α-In2Se3-type GaInSeTe2 monolayer, atomic planes Te/Ga/Se/In/Te from bottom to top, polar start, lower cation fourfold and upper cation sixfold coordinated, relaxed
functional: r2SCAN+rVV10
remark: not checked against measurements
Ga–Se bond length for Ga in 4-fold coordination: 2.33 Å
Ga–Te bond length for Ga in 4-fold coordination: 2.69 Å
In–Te bond length for In in 6-fold coordination: 2.84 Å
In–Se bond length for In in 6-fold coordination: 2.91 Å

monolayer Ga2SeTe2 in the α-In2Se3 structure with atomic sequence Se–Ga–Te–Ga–Te from bottom to top, polar form: fourfold metal down, structure: reversed, fourfold metal up, lattice of the polar form
functional: r2SCAN+rVV10
remark: not checked against measurements; the polar form is unstable
Ga–Se bond length for Ga in 6-fold coordination: 2.59 Å
Ga–Te bond length for Ga in 6-fold coordination: 2.88 Å
shortest Ga-Te bond distance (Ga coordination number 4): 2.54 Å
d_max(Ga–Te) for 4-coordinated Ga: 2.63 Å